| Formula | Case | Theory | Remark | Result |
|---|---|---|---|---|
| MgAl₂O₄ spinel | Crᵢ | DD-RSH-CAM | a lower state may be missing; less sure for a partly filled d or f shell; the carriers may be the host's own; a charge may not be stable; the host's gap may be too wide; this method missed its lab check | (4+/3+) thermodynamic transition level above the valence band edge 0.54 eV; (4+/3+) thermodynamic transition level below the conduction band edge 8.70 eV |
| amorphous In-Zn oxide (In:Zn = 1:1) | O atom (neighbours Zn at 2.07 Å (which has 4 O), In at 2.13 Å (5 O), In at 2.14 Å (5 O), In at 2.14 Å (5 O); 2.26 Å from the defect) at an O vacancy (charge +2; the missing O was bonded to 4 In; nearest metals In at 2.3 Å, In at 2.3 Å, In at 2.3 Å, In at 2.5 Å and In at 3.3 Å) | LAK on r²SCAN geometries | such values missed their lab check; a learned potential made the glass; the structure isn't a minimum in HSE06; includes a lasting rearrangement of the glass; the sign means little, as η is near 1 | ¹⁷O quadrupole coupling constant (C_Q) 2.00 MHz; electric field gradient asymmetry parameter 0.97 |